Calculated properties

The (10-10) surface of KRhSe2 (P-3m1) (9.9 Å film) was studied in r2SCAN, where its conduction band minimum below the vacuum level equals 3.7 eV.

TaGaSrO5 (110) (C2/c) (10.4 Å thick film) was studied in SCAN+rVV10, where its conduction band minimum below the vacuum level equals 2.0 eV.

A 2D form of Ge2SeTe (Pmc21) (number of layers: 2) was studied in rev-vdW-DF2 (remark: doubtful), where its conduction band minimum below the vacuum level equals 3.9 eV.

The (100) surface of MgCdZn2O4 (I-4m2) (8.8 Å film) was studied in HSE06, where its conduction band minimum below the vacuum level equals 3.2 eV.

Within HISS, VZnAgO4 (100) (I-4) (5.1 Å thick film) is found to have a conduction band minimum below the vacuum level of 3.8 eV.

The (110) surface of PdTl2F6 (Fm-3m) (12.1 Å film) was studied in r2SCAN, where its conduction band minimum below the vacuum level equals 5.6 eV.

Au2Cs3Br (110) (P4/mmm) (8.9 Å thick film) was studied in vdW-DF2, where its conduction band minimum below the vacuum level equals 2.5 eV.

Zn2AgBO4 (100) (I-42m) (7.1 Å thick film) was studied in PBEsol, where its conduction band minimum below the vacuum level equals 5.8 eV.